According to DD-r2SCANH with spin-orbit coupling, Ba2Al3O6 (space group I-43m) has an excess of the least direct gap over the band gap by DD-r2SCANH of 0.00 eV.

According to DFT-r2SCAN, a neutral N vacancy in RbHf2N3 (space group I4/mmm) (N-rich) has a defect formation energy of 4.3 eV.

At the DFT-r2SCAN level, the (001) face of LuPa3N4 (space group P4/nmm) shows a surface energy of 1.5 J/m2.

According to r2SCAN+rVV10, KSc4Zr4Nb2C9F2 (space group R3m) has a volume of 13 Å³/atom.

At the r2SCAN+rVV10 level, BeP2 (beryllium diphosphide) (space group C2/c) shows an energy of formation of -0.4 eV/atom.

At the r2SCAN+U level, CaFe2Sb2(PO4)5(SO4) (space group P1) shows a volume of 13 Å³/atom.

At the DFT-r2SCAN level, Nb6Si2O11 (space group C2/m) shows a net moment of 0.0 μB/atom.

At the DFT-r2SCAN level, the (01-13) face of BaLa2GeS2 (space group P-3m1) shows a work function of 2.4 eV.